According to DFT-r2SCAN, the point defect Sc_Ca in brownmillerite-type Al2Ca2O5 (1 in 8) has a computed maximum bandgap in the neighbourhood of the Fermi energy of 3.384 eV and a computed occupied-unoccupied gap of 0.731 eV.
According to DFT-HSE06, the (11-20) surface of SrTiO3 [R-3] (10.7 Å film) has a surface energy of 0.55 J m⁻².